Computed values

Ba3Si6O9N4 in P3, (20-21) surface / r2SCAN meta-GGA / specific surface energy: 1.40 J/m²
Zn7MnV16O48 in C2/m / r2SCAN meta-GGA (remark: the magnetic order is undecided) / magnetic moment per atom: 0.07 μB/atom
Sr3Si2O7 in P21/c / r2SCAN meta-GGA / D_calc: 3.90 g/cm^3 / energy relative to competing phases: 7 meV per atom / cohesive energy (E_coh): 6.16 eV atom⁻¹
TlSrPb3V3O12 in P-1 / r2SCAN meta-GGA / V/N: 17.0 Å3/atom